First-principles data

Calculations on a substrate-free Hf0.5Zr0.5O2 film with a thickness of 16 cation layers, cut parallel to the (101) plane of the polar Pca21 crystal ([001] polar axis, Hf and Zr on alternating atomic planes, pristine surfaces) with PBEsol on r²SCAN+rVV10 geometries (remark: not checked against measurements; it may have no barrier to the lower form; only metastable) yield a vacuum level difference between the polar faces (positive minus negative) of -3.67 eV. Calculations on a substrate-free HfO2 film with a thickness of 5 cation layers, cut parallel to the (111) plane of the polar Pca21 crystal (c as polar axis, peroxo groups on both surfaces from 4 additional O per 45 Å² on each) with LDA on r²SCAN+rVV10 geometries (remark: not checked against measurements; the relaxation didn't fully converge; unsure, as the film's gap is nearly or fully closed in r2SCAN+rVV10; without spin, though a triplet is lower in r2SCAN+rVV10) yield a vacuum level difference between the polar faces (positive minus negative) of 0.47 eV. Calculations on a substrate-free ZrO2 film with a thickness of 8 cation layers, cut parallel to the (011) plane of the polar Pca21 crystal (polar axis along c, under -1.5% biaxial strain, clean surfaces) with HSE06 on r²SCAN+rVV10 geometries (remark: not checked against measurements; it may have no barrier to the lower form; only metastable) yield a vacuum level difference between the polar faces (positive minus negative) of -1.95 eV.